Crystal, Space group, Method, Remark, "E_mix (ref. Ba2Se3S and Ba2Te3S, both P1) [meV per atom]"
Ba2Te2SeS, P1, HISS, doubtful: it includes the strain energy of another functional's geometry, 15.32
Ba2TeSe2S, P1, SCAN, doubtful: it includes the strain energy of another functional's geometry, 0.812